Simulation summary

Q³ α-cristobalite SiO2(101) surface (4.9 SiOH nm⁻²), band of the antisymmetric deformation of CH3 bonded to N (12 modes per cell) at the reacting site after the step O-SiMe3* + Sn(NMe2)4 → O-Sn(NMe2)3* + SiMe3(NMe2) (earlier: SiMe3(NMe2) binds at O-H and loses NMe2 as HNMe2), slab model with a cell area of 1.6 nm² | r²SCAN+rVV10 (remark: such values missed their lab check in r2SCAN+rVV10; the product may have lower forms) | intensity-weighted harmonic frequency ΣI_iω_i/ΣI_i 1483 cm⁻¹ | vibrational wavenumber in the harmonic approximation with hydrogen exchanged for deuterium 1066 cm⁻¹